Computed values

Crystal	Space group	System	Theory	Ionisation energy [eV]
BaAs2P	C2/m	(001) surface, 4.5 Å film	HSEsol	2.65
Cs4RuO4	C2/m	(010) surface, 13.2 Å film	BEEF-vdW	2.89
wolframite-type gallium niobate (001)	-	9.9 Å thick film	TM	6.92
Ba2Ag2S2Se	C2/m	(001) surface, 5.9 Å film	r2SCAN meta-GGA	4.35
F6 Na1 Rb2 Rh1 (110)	Fm-3m	6.0 Å thick film	DFT-LDA	4.73
H1 Se2 Y1	-	two-dimensional crystal	DFT-LDA	6.10
Ag1 Cd1 Na1 Se2 (11-20)	P3m1	6.5 Å thick film	r2SCAN meta-GGA	5.04
PbZrF6	-	(110) film, about 9 Å thick	HSE03	9.40
S2 Se3 Te1 Zr3	Cm	two-dimensional crystal, thickness 1 layer	mBEEF	5.61
ordered In0.5Ga0.5O (11-20)	R-3m	6.0 Å thick film	r2SCAN meta-GGA	4.47
LiMnF4	P21/c	(010) surface, 4.6 Å film	DFT (PBEsol)	7.15
AgF2 (silver difluoride)	Pbcn	(010)-oriented surface, 5.3 Å thick film	DFT (PBEsol)	7.54
UCu2P2	P-3m1	(11-20) surface, 3.8 Å film	HSE06 hybrid DFT	3.93
ordered Hf0.6Ti0.4S2	-	two-dimensional crystal	r²SCAN+D3(BJ)	6.46
Ga3Al2As4Sb	Cm	(010) surface, 6.1 Å film	HSE12s	5.50
Gd2Ge2O7 (gadolinium pyrogermanate)	C2/m	(110)-oriented surface, 5.5 Å thick film	r2SCAN meta-GGA	6.66